Simulation summary

We ran DFT (r2SCAN) on Ba1 Nb4 O15 Pb2 Sr2 (#156) (remark: doubtful: the cell and its end members may not have kept one structure) and found that its excess enthalpy over a mechanical mixture of P3m1 Ba3Pb2Nb4O15 and P3m1 Sr3Pb2Nb4O15 is -3.722 meV per atom.